## 4H-CSi, copper dopant on a silicon site (CuSi), 4H, hex. Si site, net charge -2, 1 unpaired spin, 1E+20 defects/cc, excl. free-carrier scattering, orientation avg.
PBEsol (partly with r²SCAN force constants) + T-matrix and Boltzmann transport results
remark: the same calculation in r2SCAN missed its lab check on dopants that give free carriers; the defect's scattering is probably a little low; leaves out scattering by the defect's spin or reorientation; rough, as its electronic state depends on the k-points; sensitive to a small gap between the defect's levels
LTC at 300 K with a 20 nm boundary MFP: 22.4 W/mK
LTC at 300 K with a 100 nm boundary MFP: 42.8 W/mK
LTC at 300 K with a 1000 nm boundary MFP: 67.9 W/mK

## ZnInGaO4 (R3m), Sn on In's site, ordered model, charge +1, no free-carrier scattering, 1e20 defects/cm³
r²SCAN + T-matrix and Boltzmann transport results
remark: this method missed its lab check on dopants that give free carriers; the defect's scattering is probably a little low; the real, disordered material conducts heat much less well
c-axis lattice thermal conductivity κL at 300 K: 16.9 W/mK